{"formula": "amorphous Al2O3 with 7.2 F atoms/nm²", "case": "Al atom (bonded to 2 C and Cl, and to F of the surface) of intact adsorbed AlMe2Cl, adsorbed at a surface density of 0.90 × 10¹⁴ per cm²", "xc": "r²SCAN ΔSCF on r²SCAN+rVV10 geometries", "remark": "not checked against measurements; one small patch, and a learned potential made the glass; the surface is metastable, as it has a lower form; a bond of the surface opens", "Al 2p3/2 core-level shift with respect to Al bound to 2 C and Cl in gaseous dimethylaluminum chloride [eV]": -0.37, "initial-state part of the Al 2p3/2 shift (relative to Al bonded to 2 C and Cl in gaseous AlMe2Cl) [eV]": 0.38, "final-state (screening) part of the Al 2p3/2 shift (relative to Al bonded to 2 C and Cl in gaseous AlMe2Cl) [eV]": -0.75}
{"formula": "bare RuAl(110)", "case": "Al atom (bonded to 3 N, and to 2 Ru and Al of the surface) of intact adsorbed Al(NMe2)3, coverage 1.00 per nm²", "xc": "RPBE ΔSCF on r²SCAN+rVV10 geometries", "remark": "its lab check passed, but had no case like this", "ΔE_B(Al 2p3/2) relative to the substrate line [eV]": 1.63}
{"formula": "bare NiAl(110)", "case": "surface Al atom (bonded to 6 Ni and 4 Al, and to F of the adsorbate; 0.1 Å above the adsorbate-free surface's top heavy atom; Al-Ni 2.46 to 2.65 Å, Al-Al 2.75 to 2.99 Å, Al-adsorbate F 1.87 Å; one of 2 alike) beside reacted SF6 (split into F3S (on Ni) and 3 × F (on Al)), coverage 1.08 per nm²", "xc": "PBEsol ΔSCF on r²SCAN+rVV10 geometries", "remark": "its lab check passed, but had no case like this; other products may be lower", "ΔE_B(Al 2p3/2) relative to the substrate line [eV]": 0.45}
{"formula": "amorphous SiO2 with 4.1 OH per nm²", "case": "Al atom (in C4H10Al; bonded to 2 C, and to O of the surface) of reacted AlEt3 (split into C4H10Al (on O) and C2H5 (on Si)), coverage 0.69 per nm²", "xc": "PBEsol ΔSCF on r²SCAN+rVV10 geometries", "remark": "not checked against measurements; one small patch, and a learned potential made the glass; the surface is metastable, as it has a lower form; other products may be lower", "Al 2p3/2 binding energy shift with respect to Al bound to 3 C in gas-phase triethylaluminum [eV]": 0.29}
{"formula": "bare Si(100), with buckled dimers (p(2×2))", "case": "Al atom (bonded to O and 2 C, and to Si of the surface) of intact adsorbed AlMe2(OiPr), coverage 0.85 per nm²", "xc": "r²SCAN ΔSCF on r²SCAN+rVV10 geometries", "remark": "not checked against measurements; at best metastable, as a reacted form is lower", "Al 2p3/2 core-electron binding energy shift (ΔCEBE) from Al attached to O and 2 C in gaseous (CH3)2AlOCH(CH3)2 [eV]": -1.62, "initial-state part of the Al 2p3/2 shift (relative to Al bonded to O and 2 C in gaseous AlMe2(OiPr)) [eV]": 0.57, "final-state (screening) part of the Al 2p3/2 shift (relative to Al bonded to O and 2 C in gaseous AlMe2(OiPr)) [eV]": -2.19}
{"formula": "bare (010) surface of NiSi (space group Pnma, b < a and b < c)", "case": "Al atom (bonded to 2 C and Cl, and to 2 Ni of the surface) of intact adsorbed AlMe2Cl, adsorbed at a surface density of 0.89 × 10¹⁴ per cm²", "xc": "RPBE ΔSCF on r²SCAN+rVV10 geometries", "remark": "not checked against measurements; the thin slab distorts; the surface is metastable, as it has a lower form; at best metastable, as a reacted form is lower", "Al 2p3/2 core-electron binding energy shift (ΔCEBE) relative to Al attached to 2 C and Cl in an isolated (CH3)2AlCl molecule, once the adsorbate-free surface's work function is added [eV]": -2.59}
{"formula": "clean (10-10)-oriented AlN surface", "case": "surface Al atom (bonded to 3 N, and to Cl of the adsorbate; 0.1 Å above the adsorbate-free surface's top heavy atom) beside reacted SiCl4 (split into Cl3Si (on Al and N) and Cl (on Al)), adsorbed at a surface density of 1.08 × 10¹⁴ per cm²", "xc": "HSE06 ΔSCF on r²SCAN+rVV10 geometries", "remark": "its lab check passed, but had no case like this; other products may be lower", "ΔE_B(Al 2p3/2) relative to the substrate line [eV]": 1.21}